At the r2SCAN+rVV10 level, aniline adsorbed on AlN(0001), with NH2 on three in four of the top Al atoms and NH3 on the rest (molecular adsorption, coverage 1.00 nm⁻²) (remark: the slab has an unscreened polarization field) shows a shortest nonbonded distance from adsorbate H to surface N of 2.64 Å.